Calculated properties

Formula, Symmetry, Functional, Result
AgZn2AlSe4, I-4, r2SCAN+rVV10, shear modulus of elasticity 23 GPa; Young's modulus E 62 GPa
Ba2Si3O8, P21, r²SCAN, ε_STH − ε_VBM 2.63 eV; E_ST (hole) 1.18 eV